Formula	Space group	Theory	Result
SrCaGe$_4$ (strontium calcium germanide)	F$\bar{4}$3m	r2SCAN	electron DOS mass m$_{de}$ 0.35 m0; CB effective density of states at room temperature 5.2e+18 per cm³; energy distance from the lowest conduction band to the next 0.00 eV; effective mass of holes 0.062 m0; m$_{dh}$* 0.13 m0; effective valence band density of states (300 K) 1.1e+18 per cm³
Y3IrIn5	P-62m	r2SCAN	EFG V$_{zz}$ (Y) 2.98 ×10²¹ V/m²; asymmetry parameter of the electric field gradient at Y 0.05
GaHfTe	P4/nmm	r2SCAN	imaginary part of the interband dielectric function at 0.5 eV 19; imaginary part of the interband dielectric function at 0.75 eV 24; imaginary part of the interband dielectric function at 1 eV 20; imaginary part of the interband dielectric function at 1.25 eV 15; imaginary part of the interband dielectric function at 1.5 eV 12; imaginary part of the interband dielectric function at 2 eV 8.5
Ge1 Sc2 Si1 Ti2	P4mm	r2SCAN	volume per atom 18 A^3/atom
TlAgF$_4$ (thallium silver fluoride)	Cmmm	HSE06	theoretical energy gap 1.4 eV
ScZr$_4$Te$_8$ (scandium zirconium telluride)	R$\bar{3}$m	r2SCAN+rVV10	ħω_p (intraband, unscreened) 3.22 eV; lowest of the three principal unscreened plasma energies 2.11 eV; first (lowest) plasmon energy 17.00 eV; opaque-surface solar absorptance α$_{sol}$ 61 %; VLT (10 nm film) 56 %; width of the hyperbolic region 0.06 eV
LiNi$_3$Si (lithium nickel silicide)	Cmcm	r2SCAN	average Li Bader charge 0.82 e; average Ni Bader charge -0.36 e; average Si Bader charge 0.24 e
Sr2Rh3Cu	R-3m	r2SCAN	volume per atom 19 A^3/atom
CsAgZnSe$_2$ (cesium silver zinc selenide)	Cmme	r2SCAN+rVV10 shifted to the HSE06 gap	real part of the refractive index for E ∥ a at 589 nm 2.49; refractive index for 589 nm light polarised parallel to the b-axis 2.36; RI at 589 nm (along c) 2.48
As26 Ga27 N1	F$\bar{4}$3m	r2SCAN	elastic tensor component C$_{11}$ 119 GPa; elastic tensor component C$_{12}$ 51.5 GPa; elastic tensor component C$_{44}$ 61.2 GPa
Mg$_{14}$GaSb (magnesium gallium antimonide)	Amm2	r2SCAN	ħω_p (intraband, unscreened) 4.86 eV; lowest of the three principal unscreened plasma energies 4.60 eV; first (lowest) plasmon energy 11.71 eV; −ε$_1$/ε$_2$ at 633 nm 1.9; opaque-surface solar absorptance α$_{sol}$ 14 %; VLT (10 nm film) 19 %
intermetallic Ir$_4$PtGa$_5$	P4/mmm	r2SCAN	DOS at E$_F$ with SOC 0.22 per eV per atom
intermetallic MgHf$_3$	I4/mmm	r2SCAN	DOS at the Fermi level 0.57 per eV per atom
URb3F7	#8	r2SCAN+U	electron occupation of the 4p subshell per rubidium atom 6.0; mean energy of the filled rubidium 4p states measured from the valence band edge -10.26 eV; electron occupation of the 6d subshell per uranium atom 1.2; mean energy of the filled uranium 6d states measured from the valence band edge -5.33 eV; electron occupation of the 5f subshell per uranium atom 2.6; mean energy of the filled uranium 5f states measured from the valence band edge -1.12 eV
CsCeTe4	P4/nbm	r2SCAN+rVV10	theoretical energy gap 0.6 eV
Ag1 S1 Se2 Y4	P2/m	r2SCAN	real part ε$_1$ of the complex permittivity for 633 nm light -2.1; dielectric loss factor ε″ at 633 nm wavelength 10
Ag1 Cu1 La2 O2 Se2	P$\bar{4}$m2	r2SCAN	mean Bader basin volume V$_{Bader}$ of Ag 18.9 Å^3; mean Bader basin volume V$_{Bader}$ of La 19.6 Å^3; mean Bader basin volume V$_{Bader}$ of Cu 14.5 Å^3; mean Bader basin volume V$_{Bader}$ of O 13.2 Å^3; mean Bader basin volume V$_{Bader}$ of Se 27.2 Å^3
SrIr2Al10	Cmcm	r2SCAN	volume-normalized absorption cross section of a small nanosphere in water (400–700 nm) 9.6 μm²/μm³; volume-normalized absorption cross section of a small nanosphere in water (700–1350 nm) 3.2 μm²/μm³
intermetallic SrNi$_2$In	R$\bar{3}$m	r2SCAN	plasma energy 4.86 eV; RMS Fermi velocity 5.40 ×10⁵ m/s; resistivity–mean free path product (ρλ) 11.7 ×10⁻¹⁶ Ω m²; minimum plasma frequency 2.41 eV; Drude plasma energy (maximum over directions) 5.70 eV; product of bulk resistivity and mean free path (ρ$_{0λ}$) along the optimal axis 8.64 ×10⁻¹⁶ Ω m²
elpasolite cesium sodium lanthanum chloride	Fm$\bar{3}$m	r2SCAN+rVV10	mean Bader basin volume V$_{Bader}$ of Cs 40.7 Å^3; mean Bader basin volume V$_{Bader}$ of Na 8.5 Å^3; mean Bader basin volume V$_{Bader}$ of La 20.0 Å^3; mean Bader basin volume V$_{Bader}$ of Cl 35.5 Å^3
TiCrSi (titanium chromium silicide)	Pnma	r2SCAN	DOS at the Fermi level 0.52 per eV per atom
intermetallic V$_3$W$_6$Mo	P$\bar{1}$	r2SCAN	DOS at E$_F$ with SOC 0.45 per eV per atom
Hf$_2$FeSi$_2$ (hafnium iron silicide)	P4/mbm	r2SCAN	imaginary part of the interband dielectric function at 0.5 eV 47; imaginary part of the interband dielectric function at 0.75 eV 34; imaginary part of the interband dielectric function at 1 eV 25; imaginary part of the interband dielectric function at 1.25 eV 24; imaginary part of the interband dielectric function at 1.5 eV 21; imaginary part of the interband dielectric function at 2 eV 19
Tl$_2$AgLuCl$_6$ (thallium silver lutetium chloride)	P$\bar{1}$	r2SCAN+rVV10	formation energy from the elements -1.7 eV per atom